[optB88-vdW] NaK5O2Po (P4/mmm) (remark: doubtful): harmonic mean of the directional hole effective masses = 2.436 m₀
[LDA] Be4Se3O (P-43m): harmonic mean of the directional hole effective masses = 0.456 m₀, isotropic shear modulus μ (Hill approximation) = 69.22 GPa, isotropic Young's modulus in the Voigt–Reuss–Hill (VRH) scheme = 169.7 GPa, highest phonon frequency at q = 0 for the cell used in the calculation = 655.1 cm⁻¹, energy relative to the composition-weighted average of BeSe and BeO in their F-43m forms = 257.9 meV atom⁻¹, Poisson's ratio (Voigt–Reuss–Hill average) = 0.226
[PBEsol] Ba2SnPbO6 (R3) (remark: doubtful): harmonic mean of the directional hole effective masses = 2.212 m₀
[r2SCAN] Mg5CaSb4 (P-3m1): harmonic mean of the directional hole effective masses = 0.237 m₀
[PBEsol] Ag6N2O6SeS (R3) (remark: doubtful): harmonic mean of the directional hole effective masses = 1.706 m₀
[r2SCAN] Ca2SrBaSb2O (I4mm): harmonic mean of the directional hole effective masses = 0.266 m₀
[LDA] SiCO4 (C222_1): harmonic mean of the directional hole effective masses = 1.861 m₀, highest phonon frequency at q = 0 for the cell used in the calculation = 1220 cm⁻¹, energy relative to the composition-weighted average of SiO2 and CO2 in their P41212 forms = 8.928 meV atom⁻¹
[BEEF-vdW] ScAs3Se2Te4 (R3m): harmonic mean of the directional hole effective masses = 0.310 m₀
[r2SCAN] Li3HF2 (Immm) (remark: doubtful): harmonic mean of the directional hole effective masses = 1.470 m₀
[r2SCAN] BiLi2CsBr6 (R-3): harmonic mean of the directional hole effective masses = 2.321 m₀
[r2SCAN] SrAg2I4 (C2/m): harmonic mean of the directional hole effective masses = 0.886 m₀
[AK13] LiNa2Se3 (Cm) (remark: doubtful): harmonic mean of the directional hole effective masses = 1.752 m₀
[PBEsol] Mg2Zr3TiO10 (Cm) (remark: doubtful): harmonic mean of the directional hole effective masses = 3.701 m₀
[PBEsol] Tl2MgSiTe4 (I-42m): harmonic mean of the directional hole effective masses = 0.372 m₀, isotropic shear modulus μ (Hill approximation) = 12.66 GPa, isotropic Young's modulus in the Voigt–Reuss–Hill (VRH) scheme = 32.79 GPa, elastic constant C11 = 38.22 GPa, elastic constant C12 = 18.63 GPa
[LDA] ScGe2TaO6 (Amm2): harmonic mean of the directional hole effective masses = 0.774 m₀
[LDA] In5GaSe6 (Cm): harmonic mean of the directional hole effective masses = 0.437 m₀, energy relative to the composition-weighted average of GaSe and InSe in their C2/m forms = 5.013 meV atom⁻¹
[TASK] CdLiRbS2 (I-4m2): harmonic mean of the directional hole effective masses = 1.228 m₀
[r2SCAN] Pb3Sn2S2Te3 (Cm) (remark: doubtful): harmonic mean of the directional hole effective masses = 0.142 m₀
[r²SCAN+rVV10] GeB2ZrS3O3 (P1): harmonic mean of the directional hole effective masses = 1.732 m₀
[r2SCAN] BeMg3N2O (P4/mmm) (remark: doubtful): harmonic mean of the directional hole effective masses = 1.196 m₀
[TASK] Hg2Pb2Se3Te (P3m1): harmonic mean of the directional hole effective masses = 0.626 m₀
[PBEsol] HgCsBrCl2 (P2_1/m) (remark: doubtful): harmonic mean of the directional hole effective masses = 1.518 m₀
[r2SCAN] AlCuSTe (I2_12_12_1): harmonic mean of the directional hole effective masses = 0.416 m₀
[PBEsol] Al2AgLiSe4 (I-4) (remark: doubtful): harmonic mean of the directional hole effective masses = 1.451 m₀
[LDA] ScPdP (F-43m): harmonic mean of the directional hole effective masses = 0.258 m₀, isotropic shear modulus μ (Hill approximation) = 46.85 GPa, isotropic Young's modulus in the Voigt–Reuss–Hill (VRH) scheme = 126.5 GPa, elastic constant C11 = 177.2 GPa, elastic constant C12 = 122.3 GPa
[MVS] BiInK2I4Br2 (P1): harmonic mean of the directional hole effective masses = 0.282 m₀
[HSE12s] VAlCs2Te4 (C2): harmonic mean of the directional hole effective masses = 1.926 m₀, maximum spin magnetic moment on a single atom = 2.100 Bohr magnetons, energy relative to the composition-weighted average of CsVTe2 and CsAlTe2 in their C2/c forms = -18.60 meV atom⁻¹
[r2SCAN] InAl2P2As (P3m1): harmonic mean of the directional hole effective masses = 0.266 m₀
[r²SCAN+D3(BJ)-ATM] PdCaBaO4 (P2/m) (remark: doubtful): harmonic mean of the directional hole effective masses = 1.305 m₀
[r2SCAN] HgPb2Mg3S6 (P3m1) (remark: doubtful): harmonic mean of the directional hole effective masses = 1.010 m₀
[r²SCAN-L] VCa3O4 (Cmmm) (remark: not the ground state; doubtful): harmonic mean of the directional hole effective masses = 6.579 m₀
[PBEsol] CaBa7O8 (P-6m2): harmonic mean of the directional hole effective masses = 0.918 m₀, highest phonon frequency at q = 0 for the cell used in the calculation = 444.2 cm⁻¹